First-principles data

When Y2Cu2Al3 [C2/m] is calculated with r²SCAN, the maximum ρλ over the transport axes is 28.1 ×10⁻¹⁶ Ω m².
We ran r²SCAN on Co₃TaTi₂ [P4/mmm, #123] and found that its maximum ρλ over the transport axes is 14.5 ×10⁻¹⁶ Ω m² and its transport spin polarisation is 38 %.
When SnIrSc [P6̄2m, #189] is calculated with r²SCAN, the maximum ρλ over the transport axes is 23.4 ×10⁻¹⁶ Ω m².
When Ga₂In [Cmmm, #65] is calculated with r²SCAN, the maximum ρλ over the transport axes is 8.67 ×10⁻¹⁶ Ω m².
We ran r²SCAN on Ti2Se3 [P21/m] and found that its maximum ρλ over the transport axes is 348 ×10⁻¹⁶ Ω m².
We ran r2SCAN+rVV10 on Y₄BTe₃ [Cmmm, #65] and found that its maximum ρλ over the transport axes is 41.7 ×10⁻¹⁶ Ω m².
When SrRuSi3 [I4mm] is calculated with r²SCAN, the maximum ρλ over the transport axes is 20.1 ×10⁻¹⁶ Ω m².
When Tl₄TeSe₂ [Cmcm, #63] is calculated with r2SCAN+rVV10, the maximum ρλ over the transport axes is 252 ×10⁻¹⁶ Ω m².
When AlFeMnMoV [R3m, #160] is calculated with r²SCAN, the maximum ρλ over the transport axes is 181 ×10⁻¹⁶ Ω m².
We ran r²SCAN on Ni₃Sc₅ [P6₃/mcm, #193] and found that its maximum ρλ over the transport axes is 22.3 ×10⁻¹⁶ Ω m².
We ran r²SCAN on PtNb₆Ti₂ [C2/m, #12] and found that its maximum ρλ over the transport axes is 12.8 ×10⁻¹⁶ Ω m².
When AlZn₃Y₃ [C2/m, #12] is calculated with r²SCAN, the maximum ρλ over the transport axes is 28.6 ×10⁻¹⁶ Ω m².